Calculated properties

Crystal	Symmetry	Method	Mean electron effective mass [electron masses]
C10H10I4N2Pt	C2/m, no. 12	rVV10	3.09